Calculated properties

Q: What does Meep, on r2SCAN give for tetragonal Al2Re2PrC (P4/mmm)?
A: The wire grid polariser extinction ratio (ER) at 365 nm is 30.1 dB and the WGP transmittance T at λ = 365 nm is 65 %.